RhPt4 in R-3m was studied in HSE06, where its electronic density of states near the Fermi level (within about 0.4 eV) equals 1.176 states/eV per atom.